Q: What does r2SCAN+D3(BJ) give for Sc2GeCl2 (space group R-3m)?
A: The density is 3.484 g/cm³, the mean distance to the nearest neighbour is 2.651 Å, the lattice constant a is 3.767 Å, the lattice constant c is 27.16 Å and the mean distance from the Sc site to its 6 nearest neighbours is 2.659 Å.